Calculated properties

HSE06, as a correction to r2SCAN run on Si2ON2 (Cmc21), (110) surface finished: electron affinity by HSE06 = 1.16 eV, ionisation energy by HSE06 at the most stable face = 7.73 eV
DFT (r2SCAN) run on Al2Hf3N (P4132) (remark: the magnetic order is undecided) finished: largest atomic moment = 0.05 μB, magnetisation = 0.05 T, size of the spin polarisation at Fermi level = 42 %, lead of parallel spins over the best other order = 2 meV per magnetic atom